Simulation summary

CuAl2-type FeGe₂, substitutional arsenic impurity at the germanium site, substituted fraction x = 1/16
functional: DFT (LDA)
DOS within ~0.4 eV of E_F: 0.565 states/eV per atom
spin polarization P close to the Fermi level: -20.17 %
total magnetization of the cell: 11.23 μB
maximum local spin moment: 1.643 μB

anti-CdI2-type Ti₂O (space group P3̄m1, no. 164), substitutional nitrogen impurity at the oxygen site, x_N = 11.1%
functional: SOGGA
remark: doubtful: the average over energy may be far from the value at the Fermi level itself, and can even change the other way
DOS within ~0.4 eV of E_F: 0.458 states/eV per atom

TiNi₆Al (space group P4/mmm, no. 123)
functional: OFR2
DOS within ~0.4 eV of E_F: 0.772 states/eV per atom

Cr₅Pt₃ (space group Cmmm, no. 65), substitutional aluminum impurity at the platinum site (next to 8 Cr and 4 Pt), substituted fraction x = 1/12
functional: DFT (PBEsol)
remark: doubtful: the cells may be in different spin or electronic states, so their differences needn't come from the stated change
DOS within ~0.4 eV of E_F: 0.895 states/eV per atom
spin polarization P close to the Fermi level: 5.32 %
total magnetization of the cell: 0.382 μB

Pt10GeSi4 (space group C2/m)
functional: MS1
DOS within ~0.4 eV of E_F: 0.259 states/eV per atom

TaNiPdAu (space group F222, no. 22)
functional: DFT (LDA)
DOS within ~0.4 eV of E_F: 0.676 states/eV per atom

CaNiCuSi₂ (space group I4̄m2, no. 119), neutral missing copper atom, 25 atoms/cell
functional: AM05
DOS within ~0.4 eV of E_F: 0.500 states/eV per atom

ScAuZnIn (space group F4̄3m, no. 216)
functional: r2SCAN+SOC
DOS within ~0.4 eV of E_F: 0.324 states/eV per atom

Au₃Ag (space group P6₃/mmc, no. 194)
functional: hybrid DFT (HSE06)
remark: doubtful
DOS within ~0.4 eV of E_F: 0.180 states/eV per atom

LaMnNP (space group P4/nmm, no. 129), neutral missing phosphorus atom, 32 atoms/cell
functional: hybrid DFT (HSE06)
DOS within ~0.4 eV of E_F: 0.176 states/eV per atom
spin polarization P close to the Fermi level: 3.47 %
total magnetization of the cell: 17.79 μB
maximum local spin moment: 2.810 μB

Mg₃Ir₂Cu (space group C2/m, no. 12), substitutional nickel impurity at the iridium site, substituted fraction x = 1/8
functional: DFT (r2SCAN)
DOS within ~0.4 eV of E_F: 0.268 states/eV per atom

Ti₂RuNi₂Al₅ (space group P4/mmm, no. 123)
functional: DFT (r2SCAN)
DOS within ~0.4 eV of E_F: 0.569 states/eV per atom

FeNiSe₄ (space group C2/m, no. 12)
functional: BEEF-vdW
DOS within ~0.4 eV of E_F: 0.695 states/eV per atom
spin polarization P close to the Fermi level: -41.14 %
maximum local spin moment: 1.474 μB

ZrPd3 (space group I4/mmm)
functional: HSE12
DOS within ~0.4 eV of E_F: 0.248 states/eV per atom

WMoRhAl5 (space group P4/mmm), Cd substituting for Al (next to 6 Al, 2 Mo, 2 Rh and 2 W), 1 in 20
functional: DFT (PBEsol)
DOS within ~0.4 eV of E_F: 0.684 states/eV per atom

PdAu (space group C2/m, no. 12), neutral missing palladium atom, 36 atoms/cell
functional: r2SCAN+D3(BJ)-ATM
DOS within ~0.4 eV of E_F: 0.831 states/eV per atom